Simulation summary

Formula; Symmetry; Case; Theory; Remark; Result
LuWO4; P2/c; -; r²SCANh; -; E_f -2.9 eV per atom
hexagonal ordered Zr0.5Ti0.5As; P63mc; -; r2SCAN; -; "electrical resistivity of a square nanowire 8 nm wide at 300 K (r2SCAN, with any SOC correction) 59.1 uOhm cm; electron transport relaxation time τtr at 300 K (Drude model, r2SCAN, incl. any SOC correction) 17.5 fs; r2SCAN Ziman electron-phonon resistivity at 77 K, SOC-corrected where applicable 5.41 uOhm cm; Drude plasma energy at the r2SCAN level, with any correction for the spin-orbit interaction 2.59 eV; temperature coefficient of the phonon-limited resistivity at 300 K (r2SCAN, with any spin-orbit correction) 0.374 % per K; r2SCAN electrical resistivity anisotropy ratio (max/min, including any SOC correction) 1.54"
orthorhombic HfSc2Se4; Cmmm; -; G0W0@r²SCAN; -; "G0W0 quasiparticle lifetime of electrons 2 eV above the Fermi level 1.9 fs; inelastic mean free path (IMFP) of 2 eV electrons from G₀W₀ 0.4 nm; inelastic mean free path (IMFP) of 5 eV electrons from G₀W₀ 0.7 nm; hot-hole lifetime at 2 eV (G0W0) 24.1 fs; G0W0 hole inelastic mean free path at 2 eV 7.4 nm"
tetragonal In2Y4N; I4/mmm; temperature: 300; r2SCAN; "without scattering by electrons; metallic, and in good metals electrons carry most of the heat; the lattice part leaves out scattering by electrons, so may be too high"; "highest principal lattice thermal conductivity (LTC) at 300 K from an r2SCAN phonon BTE calculation 4.58 W/m·K; lattice contribution to the thermal conductivity at 300 K (directional average, single isotope per element, r2SCAN + BTE) 3.47 W/m·K; lattice thermal conductivity κa at 300 K from r2SCAN BTE calculations 4.58 W/m·K; r2SCAN lattice thermal conductivity κL in the b direction at 300 K from the phonon Boltzmann equation 4.58 W/m·K; κL along c at 300 K (r2SCAN-BTE) 1.26 W/m·K"